First-principles data

We ran HSE06 on the (010) face of Ru6V5Si [Cmmm, orthorhombic] (19.0 Å film) and found that its calculated bandgap is 0.00 eV. When NbTa2P3 [R32, rhombohedral] is calculated with r²SCAN+SOC, the calculated bandgap is 0.00 eV. We ran HISS on the (0001) face of Pt6Y2P [R-3m, rhombohedral] (11.3 Å film) and found that its calculated bandgap is 0.00 eV. When Sc4SbTe3 [I4/mmm, tetragonal] is calculated with r²SCAN+SOC, the calculated bandgap is 0.00 eV. We ran HSE06 on a (110)-cut slab of Au5La4Ca (about 10 Å thick ({110} on the underlying cubic axes), with Sr for the outermost Ca) and found that its calculated bandgap is 0.00 eV. We ran HSE06 on the (100) face of Mo3W4Ta4 [C2/m, monoclinic] (14.3 Å film) and found that its calculated bandgap is 0.00 eV. We ran HSE03+SOC on the (110) face of CuIr2Sc3 [P4/mmm, tetragonal] (8.9 Å film) and found that its calculated bandgap is 0.00 eV. When the (001) face of AlGaHf [P4/nmm, tetragonal] (7.0 Å film) is calculated with HSE06, the calculated bandgap is 0.00 eV. We ran HSE06 on the (110) face of GaNi2La2 [Cmmm, orthorhombic] (11.3 Å film) and found that its calculated bandgap is 0.00 eV. When Sr2CdPAs [Cmc21] is calculated with HSE06, the calculated bandgap is 1.35 eV. We ran HISS on the (100) face of Sc4SiPS2 [I-4m2, tetragonal] (5.2 Å film) and found that its calculated bandgap is 0.00 eV. When the (110) face of InTlF3 [C2/m, monoclinic] (8.4 Å film) is calculated with HSE06, the calculated bandgap is 3.76 eV. When the (110) face of AlNiRuMg [F-43m, cubic] (4.2 Å film) is calculated with HSE12, the calculated bandgap is 0.00 eV. We ran r2SCAN on the (100) face of BiInMg2 [Pmmn, orthorhombic] (10.6 Å film) and found that its calculated bandgap is 0.00 eV. We ran HSE06 on Ge2SbTeSe2 [Pm] and found that its calculated bandgap is 0.00 eV. When the (11-20) face of LaCsTe2 [R-3m, rhombohedral] (9.4 Å film) is calculated with HSEsol, the calculated bandgap is 2.37 eV. When GaSb (gallium antimonide) [I-4m2, tetragonal] is calculated with LDA, the calculated bandgap is 0.00 eV. Experiment gives GaSb (F-43m) a band gap of 0.73 eV (298 K). We ran r2SCAN on the (10-11) face of Nb3N2 [R-3c, rhombohedral] (6.5 Å film) and found that its calculated bandgap is 0.00 eV. We ran HSE06 on the (110) face of Hf5CN4 [I4/mmm, tetragonal] (9.0 Å film) and found that its calculated bandgap is 0.00 eV. We ran LDA on the (111) face of SnIn3 [Pm-3m, cubic] (5.4 Å film) and found that its calculated bandgap is 0.00 eV. Experiment gives bulk SnIn3 (I4/mmm) a band gap of 0 eV (a metal, no gap). We ran r²SCAN+rVV10 on Cu3PtY2La2 [Pmm2, orthorhombic] and found that its calculated bandgap is 0.00 eV. We ran r²SCAN+SOC on the (11-20) face of Mo4W3Ta2 [P-3m1, trigonal] (8.9 Å film) and found that its calculated bandgap is 0.00 eV. When the (100) surface of PbSnSe2 [P4/nmm] (6.5 Å film) is calculated with HISS, the calculated bandgap is 0.62 eV. We ran HISS on the (10-11) face of Sn4CuNi2 [R-3m, rhombohedral] (7.1 Å film) and found that its calculated bandgap is 0.00 eV.